First-principles data

hydrolytic Si–N scission mediated by aqueous NH3 in a Si(NH2)2(OH)-NHSiH3 cluster representing silicon nitride, associative pathway, 3 additional explicit waters, etchant concentration 1 mol/L by ωB97M-V/C-PCM//B3LYP-D4 (remark: this method missed its lab check; in ωB97M-V/SMD it lies below a neighboring minimum, so is no barrier from that side) => Gibbs free energy of the second transition state (H transfer) relative to the separated reactants at 25 °C 61.8 kJ/mol, ΔG‡ of TS4 (H transfer) measured from the separated reactants at 25 °C 46.8 kJ/mol
hydrolysis of the Si–Si bond in the SiGe cluster model SiH(GeH3)2-SiH3 in aqueous solution, 3 additional explicit water molecules, pure water, direct pathway without an adduct by r2SCAN-D4/SMD//B3LYP-D4 (remark: this method missed its lab check; in ωB97M-V/SMD it lies below a neighboring minimum, so is no barrier from that side) => ΔG(separated reactants → TS2) at 25 °C with 3 H transfers in TS2 116.4 kJ/mol
acidic hydrolysis of the SiC or SiCO cluster model Si(CH2SiH3)2(OH)-CH2SiH3 at its Si–C bond by H3O⁺ in the aqueous phase, 3 extra explicit H2O, [etchant] = 1 M, dissociative mechanism by ωB97M-V/C-PCM//B3LYP-D4 (remark: this method missed its lab check; in ωB97M-V/SMD it lies below a neighboring minimum, so is no barrier from that side; probably too high, as the hydronium must stay beside the bond) => Gibbs free energy of TS2 (Si–C bond cleavage with H transfer) relative to the separated reactants at 25 °C 127.8 kJ/mol, free energy of the third activated complex (H transfer) relative to the sum of the individual reactant free energies at 25 °C 112.8 kJ/mol
aqueous SiH2(SiH3)–Br + H2O reaction (Si–Br cleavage, cluster model of Si following a halogen etch), model with 3 extra explicit waters, reacting associatively in pure water by ωB97M-V/SMD//B3LYP-D4 (remark: this method missed its lab check; in ωB97M-V/SMD it lies below a neighboring minimum, so is no barrier from that side) => ΔG‡ of the second TS (Si–Br scission with H transfer, 25 °C) measured from the separated reactants 8.2 kJ/mol
Si–Si bond-breaking reaction of NH4⁺/F⁻ with Si(SiH3)2(OH)-SiH3, a cluster model for silicon, in water, 3 extra explicit H2O, [preassociated etchant] = 1 M, associative mechanism by LC-ωPBE-D3(BJ)/SMD//B3LYP-D4 (remark: this method missed its lab check; in ωB97M-V/SMD it lies below a neighboring minimum, so is no barrier from that side) => Gibbs energy change from the separated reactants to transition state 2 (Si–Si bond scission) at 25 °C 84.2 kJ/mol, free energy of the third activated complex (H transfer) relative to the sum of the individual reactant free energies at 25 °C 81.9 kJ/mol
the aqueous cleavage of the Ge-O bond of GeCl3-OGeH3 (a cluster model of GeO2) by acid hydrolysis with H3O⁺, 3 further explicit waters, etchant at 1 mol/L, associative path by PBE0-D3(BJ)/SMD//B3LYP-D4 (remark: this method missed its lab check; in ωB97M-V/SMD it lies below a neighboring minimum, so is no barrier from that side) => Gibbs free energy of the second transition state (H transfer) relative to the separated reactants at 25 °C 60.2 kJ/mol, free energy of the third activated complex (H transfer) relative to the sum of the individual reactant free energies at 25 °C 59.9 kJ/mol
Ga-As bond breaking by OH⁻(aq) in GaAs modeled as a Ga(OH)2(H2O)-AsH2 cluster, no further explicit waters, etchant at 1 mol/L, hydrolysis by r2SCAN-D4/SMD//B3LYP-D4 (remark: this method missed its lab check; in ωB97M-V/SMD it lies below a neighboring minimum, so is no barrier from that side; includes the metal's uptake of water; the metal may hold too few waters; with so few waters the separated reactants lie too high, so the etchant seems too reactive) => Gibbs free energy of the second transition state (H transfer) relative to the separated reactants at 25 °C -38.5 kJ/mol
Si–O bond cleavage in SiH3-OH by F⁻ in aqueous solution, associative pathway, 3 additional explicit waters, etchant concentration 1 mol/L by ωB97M-V/SMD//B3LYP-D4 (remark: this method missed its lab check; no saddle was found, so a constrained structure stands in for it) => ΔG‡ of the second TS (Si–O scission with H transfer, 25 °C) measured from the separated reactants 82.8 kJ/mol